According to GW (G0W0@r²SCAN), Ba3O9Sc4 (R-3m) has a calculated band gap of 5.5 eV. According to DFT-HSE06, KNbOI4 (C2) has a calculated band gap of 1.5 eV. According to GW (G0W0@r²SCAN), AgC2MgO6 (P-1) has a calculated band gap of 2.3 eV. According to DFT-r2SCAN, InPd2Y (P6_3/mmc) has a calculated band gap of 0.0 eV.